Calculated properties

r2SCAN+rVV10 run on CdHfBr6 (P-31c) finished: ΔE_hull = 0.0 meV/atom, E_coh = 3.49 eV per atom, ρ = 5.20 g/cm^3, spin-orbit-corrected formation energy per atom = -1.371 eV per atom
r2SCAN shifted to the HSE06 gap + spin-orbit coupling run on HgAtF (P-1) finished: refractive index in the long-wavelength limit = 2.56, electronic contribution to the dielectric constant = 6.57, n(589 nm) = 2.59, long-wavelength birefringence = 0.941, birefringence Δn at 589 nm = 1.141, threshold energy for direct absorption of 1 per micrometer = 0.88 eV